Computed values

clean (110) facet of W, MoCl5 adsorbed on a full inhibitor layer of aniline (bound by aniline → C6H6N* + ½ H2; 2.7 per nm²), 1.48 nm² cell, gas at 10 Pa by transition-state theory on optB88-vdW//r2SCAN+rVV10 (remark: not checked against measurements; the inhibitors move aside, over an unknown barrier; with estimated vibrations) -> log10 of the equilibrium fractional coverage by the intact molecule at 400 °C, ignoring reactions 0.0
clean (0001) facet of Ru, RuO4 adsorbed on a full inhibitor layer of butyltrihydroxysilane (bound by Si(nBu)(OH)3 → SiC4H11O3* + ½ H2; 5.1 per nm²), less one molecule per cell,, 1.57 nm² cell, gas at 10 Pa by transition-state theory on r2SCAN+rVV10 (remark: not checked against measurements; the adsorbed precursor is ionized, so this holds only at about one per cell; the reference layer relaxed to a lower form; with estimated vibrations) -> log10 of the equilibrium fractional coverage by the intact molecule at 250 °C, ignoring reactions -0.3
bare TiN(100) slab, MoO2Cl2 adsorbed on a full inhibitor layer of benzaldehyde (bound by benzaldehyde → benzaldehyde*; 2.2 per nm²), less one molecule per cell,, 1.78 nm² cell, gas at 10 Pa by transition-state theory on r2SCAN+rVV10 (remark: not checked against measurements; with estimated vibrations) -> log10 of the equilibrium fractional coverage by the intact molecule at 400 °C, ignoring reactions 0.0
α-cristobalite SiO2(101) slab terminated by single silanols at a coverage of 4.9 nm⁻², bis(cyclopentadienyl)ruthenium adsorbed, 1.63 nm² cell, gas at 10 Pa by transition-state theory on rev-vdW-DF2//r2SCAN+rVV10 (remark: not checked against measurements) -> log10 of the equilibrium fractional coverage by the intact molecule at 250 °C, ignoring reactions -6.9
a-HfO2 with a surface OH coverage of 6.7 per nm², diethylzinc adsorbed on a full inhibitor layer of aniline (bound by aniline + OH* → C6H6N* + H2O; 4.2 per nm²), 1.19 nm² cell, gas at 10 Pa by transition-state theory on ωB97M-V//r2SCAN+rVV10 (remark: not checked against measurements; one patch of a glass that a learned potential made; with estimated vibrations) -> log10 of the equilibrium fractional coverage by the intact molecule at 250 °C, ignoring reactions -7.3
bare Cu(111), triethylaluminium adsorbed on a full inhibitor layer of butanethiol (bound by BuSH → C4H9S* + ½ H2; 6.1 per nm²), 1.48 nm² cell, gas at 10 Pa by transition-state theory on optB88-vdW//r2SCAN+rVV10 (remark: not checked against measurements; with estimated vibrations) -> log10 of the equilibrium fractional coverage by the intact molecule at 250 °C, ignoring reactions -7.7